First-principles data

Task: estimate the DD-RSH-CAM result for a Zr substitutional on Al in aluminium antimonide.
Answer: minimum Zr–Sb interatomic distance in charge state +1 2.78 angstrom, Δr(Zr) from the lattice site, q = +1 0.17 angstrom, minimum Zr–Al interatomic distance in charge state -1 2.88 angstrom, Δr(Zr) from the lattice site, q = -1 2.41 angstrom, minimum Zr–Al interatomic distance in charge state -2 2.81 angstrom and Δr(Zr) from the lattice site, q = -2 2.56 angstrom